formula	space group	case	functional	remark	result
doubly H-occupied O vacancy in amorphous indium zinc oxide (In/Zn = 1/2)	-	averaged over sites	DD-PBE0	a learned potential made the glass; not checked against measurements; a larger cell would probably lower r2SCAN's barrier at some sites	minimum activation barrier for one-step recombination of two metal-bound H into H2 at charge 0 1.28 eV; metal-to-oxygen transfer barrier for one of two metal-bound H (lowest single hop, giving M–H and OH, charge state 0) 1.15 eV
one Ir adatom on free-standing monolayer 1H-MoS2 with one Mo replaced by Nb	-	-	r2SCAN+rVV10	not checked against measurements; assumes that the spin changes freely	through-plane migration barrier across the sheet from the landing site 3.15 eV
the gas-phase dissociative ionization e⁻ + Co(NMe2) → Co⁺ + NMe2 + 2 e⁻	-	-	B2GP-PLYP-D3(BJ)//ωB97X-D3(BJ)	not checked against measurements; a ground state's spin is unsure	thermochemical reaction threshold ΔE(0 K) 9.26 eV
B-Nb2O5	C2/c	Si on O's site, on the 8f site with 2 Nb neighbours at a mean 1.94 Å, in the growth that favours it most, with chemical potentials relative to the elements of -2.67 eV for Si and -3.19 eV for O	r2SCAN with HSE06 band edges	a lower state may be missing; an unsure finite-size correction; not checked against measurements	formation energy (charge +6, Fermi level at VBM) -16.73 eV; formation energy for EF in the middle of the band gap -4.55 eV
amorphous Al2O3 with 7.2 OH per nm²	-	H2 adsorbed on a full inhibitor layer of acetylacetone (enol) (bound by Hacac + OH* → C5H7O2* + H2O; 3.6 per nm²), 1.11 nm² cell, gas at 10 Pa	transition-state theory on HSE06-D3(BJ)//r2SCAN+rVV10	r2SCAN+rVV10 missed its lab check on layers' densities and losses; one patch of a glass that a learned potential made; the slab has a lower form	lg θeq for molecular adsorption at 250 °C, with no reactions considered -7.9
gas-phase reaction ScCl3 → ScCl2 + Cl	-	-	ωB97M-V//PBE0-D3(BJ)	not checked against measurements	ΔH_rxn at 298 K 490.5 kJ/mol
amorphous multicomponent oxide with In, Ga and Zn cations in a mole ratio of 1:1:2	-	Ga atom (bonded to 4 O at 1.83 to 1.88 Å), defect-free quenched configuration #5	LAK on r2SCAN geometries	such values missed their lab check; a learned potential made the glass	nuclear quadrupole coupling constant C_Q of ⁷¹Ga -9.3 MHz
clean NiSi(010) (Pnma setting, b the shortest axis)	-	surface Si atom (bonded to 4 Ni and Si, and to Cl of the adsorbate; 0.1 Å above the adsorbate-free surface's top heavy atom) beside reacted SiHCl3 (split into Cl2HSi (on Ni and Si) and Cl (on Si)), adsorbate coverage of 0.89 per nm²	r2SCAN ΔSCF on r2SCAN+rVV10 geometries	its lab check passed, but had no case like this; the thin slab distorts; the surface is metastable, as it has a lower form; other products may be lower	Si 2p3/2 binding energy (referenced to the Fermi level, calibrated to one measured line) 99.87 eV; Si 2p3/2 binding energy shift relative to the substrate peak 0.31 eV; initial-state contribution to the substrate-referenced silicon 2p3/2 binding-energy shift 0.22 eV; final-state component of the Si 2p3/2 CLS (referenced to the substrate line) 0.09 eV